Calculated properties

With PBE+U, we obtain for the (010) surface of VO₂ (Pnma) (thickness t = 3.8 Å) a total magnetic moment per atom of 0.3 μ_B/atom.